r²SCAN+SOC gives Ag3Pt2 (space group #166) (remark: doubtful: it includes the strain energy of another functional's geometry) a formation energy of -0.1 eV/atom. r²SCAN predicts that FeMn3Nb4 (space group #47) has a density of states within about 0.4 eV of the Fermi level of 0.543 states/eV per atom, a spin polarisation near the Fermi level of 25.87 % and a largest spin moment on one atom of 1.788 μB. MS0 predicts that a (11-20) slab of Al4AgCo2 (space group #166) (4.2 Å film) (remark: doubtful) has a work function of 4.4 eV. PBEsol+SOC predicts that Y2CrCo2Al (space group C2/m) has a net magnetic moment of 0.4 μB/atom.